gaseous AsOCl3, name: trichlorooxoarsenic
functional: ωB97M-V//ωB97X-D3(BJ)
Cl 3p contribution to the orbital occupied by the extra electron at the optimized anion geometry: 55 %
As 4s contribution to the orbital occupied by the extra electron at the optimized anion geometry: 23 %
O 2p contribution to the orbital occupied by the extra electron at the optimized anion geometry: 10 %
As 4p contribution to the orbital occupied by the extra electron at the optimized anion geometry: 9 %
r_rms (added-electron orbital, anion at its optimized geometry): 2.3 Å

gaseous GeCl3(OEt), name: trichloro(ethoxy)germane
functional: ωB97M-V//ωB97X-D3(BJ)
Cl 3p contribution to the orbital occupied by the extra electron at the optimized anion geometry: 46 %
Ge 4s contribution to the orbital occupied by the extra electron at the optimized anion geometry: 30 %
Ge 4p contribution to the orbital occupied by the extra electron at the optimized anion geometry: 14 %
r_rms (added-electron orbital, anion at its optimized geometry): 2.2 Å

gaseous SiCl3(NH2), name: aminotrichlorosilane
functional: ωB97M-V//ωB97X-D3(BJ)
Cl 3p contribution to the orbital occupied by the extra electron at the optimized anion geometry: 36 %
Si 3s contribution to the orbital occupied by the extra electron at the optimized anion geometry: 28 %
Si 3p contribution to the orbital occupied by the extra electron at the optimized anion geometry: 26 %
share of the attached electron's orbital in the relaxed anion not accounted for by the isolated atoms' occupied shells: 5 %
r_rms (added-electron orbital, anion at its optimized geometry): 2.1 Å

gaseous SnCl3(OiPr), name: trichloro(isopropoxo)tin
functional: ωB97M-V//ωB97X-D3(BJ)
Cl 3p contribution to the orbital occupied by the extra electron at the optimized anion geometry: 43 %
Sn 5s contribution to the orbital occupied by the extra electron at the optimized anion geometry: 33 %
Sn 5p contribution to the orbital occupied by the extra electron at the optimized anion geometry: 15 %
r_rms (added-electron orbital, anion at its optimized geometry): 2.3 Å

gaseous CF2Cl, name: chlorodifluoromethyl radical
functional: ωB97M-V//ωB97X-D3(BJ)
Cl 3p contribution to the orbital occupied by the extra electron at the optimized anion geometry: 31 %
C 2p contribution to the orbital occupied by the extra electron at the optimized anion geometry: 28 %
C 2s contribution to the orbital occupied by the extra electron at the optimized anion geometry: 23 %
F 2p contribution to the orbital occupied by the extra electron at the optimized anion geometry: 14 %
r_rms (added-electron orbital, anion at its optimized geometry): 1.7 Å

gaseous SiCl3(O2CH), name: trichloro(formato)silane
functional: ωB97M-V//ωB97X-D3(BJ)
Cl 3p contribution to the orbital occupied by the extra electron at the optimized anion geometry: 39 %
Si 3s contribution to the orbital occupied by the extra electron at the optimized anion geometry: 29 %
Si 3p contribution to the orbital occupied by the extra electron at the optimized anion geometry: 24 %
share of the attached electron's orbital in the relaxed anion not accounted for by the isolated atoms' occupied shells: 5 %
r_rms (added-electron orbital, anion at its optimized geometry): 2.1 Å

gaseous GeHFCl2, name: dichlorofluorogermane
functional: ωB97M-V//ωB97X-D3(BJ)
Cl 3p contribution to the orbital occupied by the extra electron at the optimized anion geometry: 36 %
Ge 4p contribution to the orbital occupied by the extra electron at the optimized anion geometry: 26 %
Ge 4s contribution to the orbital occupied by the extra electron at the optimized anion geometry: 24 %
H 1s contribution to the orbital occupied by the extra electron at the optimized anion geometry: 5 %
r_rms (added-electron orbital, anion at its optimized geometry): 2.1 Å